{"compound": "amorphous solid PtSi", "system": "melt-quenched", "method": "DFT (PBEsol)", "remark": "a learned potential made the glass", "typical Pt–Pt nearest-neighbor distance [Å]": 2.79, "typical Pt→Si NN distance [Å]": 2.37, "typical Si–Si nearest-neighbor distance [Å]": 2.70}
{"compound": "orthorhombic NiSi", "space_group": "Pnma", "system": "platinum atoms randomly occupying nickel lattice sites, 6.2 per 100 lattice sites, or 12% of the Ni sites", "method": "DFT (PBEsol)", "typical Pt–Pt nearest-neighbor distance [Å]": 3.64, "typical shortest Pt–Ni distance for each Pt atom [Å]": 2.68, "typical shortest Pt–Si distance for each Pt atom [Å]": 2.36, "typical Ni–Ni nearest-neighbor distance [Å]": 2.66, "typical shortest Ni–Si distance for each Ni atom [Å]": 2.27, "typical Si–Si nearest-neighbor distance [Å]": 2.63}